Simulation summary

At the r2SCAN meta-GGA level, ordered Mg0.75Zn0.25Te in Cmmm, #65 (+1.5% [001] uniaxial strain) shows a longest distance from Te to its first shell of neighbours of 3.143 Å and a mean transverse strain of -0.281 %. At the rVV10 level, Ge4SSe2Te in Pm, #6 ((001) biaxial strain, ε = -0.5%) shows a longest distance from Te to its first shell of neighbours of 2.867 Å and a strain normal to the (001) plane of 0.315 %. At the PBE+D3(BJ) level, PtTe4V in P2/m, #10 ((100) biaxial strain, ε = -3%) shows a longest distance from Te to its first shell of neighbours of 2.729 Å and a strain normal to the (100) plane of 4.048 %. At the r2SCAN meta-GGA level, PtPdTe4 in P21/c (-1.2% uniaxial strain along [001]) shows a longest distance from Te to its first shell of neighbours of 3.060 Å and a mean transverse strain of 0.410 %.